Simulation summary

Q: What does RPBE//r²SCAN+rVV10 give for the etch step *Hf + *OH + HBr(g) → *Hf-Br + H2O(g) (HBr turning OH into H2O; once the site has reacted with 1 HBr) on bare a-HfO2 slab (surface unit cell of 1.19 nm²) (remark: not checked against measurements; one patch of a glass that a learned potential made; the barrier may be largely the molecule's release from another site)?
A: The activation barrier (from the adsorbed state) is 1.45 eV, the transition-state energy (relative to the separated reactants) is 1.37 eV and the reverse barrier (from the adsorbed products) is 0.33 eV.

Q: What does ωB97M-V//r²SCAN+rVV10 give for the reaction PH2(tBu) → PH2* + tBu* (opening one of the surface's Si-O bonds; PH2(tBu) = (tert-butyl)phosphine) on dried amorphous SiO2, with strained, exposed Si and 1.4 free OH per nm² (1.45 nm² cell) (remark: r2SCAN+rVV10 missed its lab check on barriers; one patch of a glass that a learned potential made; the slab has a lower form)?
A: The activation barrier (from the adsorbed state) is 2.11 eV and the transition-state energy (relative to the separated reactants) is 0.91 eV.